DFT results

Within r²SCAN, the (110) face of Sr-Au-Cu compound Sr₃Au₄Cu₂ (C2/m) (8.3 Å thick film) is found to have a calculated Eg of 0.00 eV.
Within HSE06, Ge2AlTaO6 (R3) is found to have a calculated Eg of 2.98 eV.
A 2D form of niobium tungsten tin sulfide (NbWSnS₆) (Cm) (2 monolayers) was studied in optB86b-vdW, where its calculated Eg equals 0.00 eV.
Cu4Ga3FeS8 (C2) was studied in GGA-PBEsol (remark: doubtful: it relaxed to a cell whose proportions differ from the given one's by over 8%), where its calculated Eg equals 0.00 eV.
Within HSE06, the (110) face of silver bismuth fluoride (AgBi₂F₈) (C2/m) (7.0 Å thick film) is found to have a calculated Eg of 0.00 eV.
The (112̄0) face of sodium beryllium phosphide (NaBeP) (P6̄m2) (9.1 Å thick film) was studied in mTASK, where its calculated Eg equals 1.90 eV.
The (112̄0) face of tantalum zinc gallium carbide (Ta₄ZnGaC₂) (P6̄m2) (7.7 Å thick film) was studied in HSE06, where its calculated Eg equals 0.00 eV.
V3PO7 (R3m) was studied in HSE06, where its calculated Eg equals 2.78 eV.
Within HSE06, ordered FeGa₀.₂Al₀.₈ (P4/mmm) is found to have a calculated Eg of 0.00 eV.
The (101̄0) face of lanthanum carbide (LaC₈) (P6/mmm) (8.6 Å thick film) was studied in HSE06, where its calculated Eg equals 0.00 eV.
Within HSE06, the (010) surface of CsKZnSn (Ama2) (12.3 Å film) (remark: doubtful: the gap is so narrow that the bands may be crossed or inverted) is found to have a calculated Eg of 0.07 eV.
The (010) face of Ba-In-Ga compound BaIn₂Ga (Amm2) (5.0 Å thick film) was studied in HSEsol, where its calculated Eg equals 0.00 eV.
Within r²SCAN, BeAg₂SnTe₃S (P1) is found to have a calculated Eg of 0.74 eV.
In₃Bi₃TeSe₅ (Cm) was studied in HSE06, where its calculated Eg equals 1.01 eV.
Within HSE06, potassium gold selenide (KAuSe) (Cmcm) is found to have a calculated Eg of 2.76 eV.
Within r²SCAN, the Ni-Sn-In-Bi compound Ni₆Sn₄InBi (Amm2) is found to have a calculated Eg of 0.00 eV.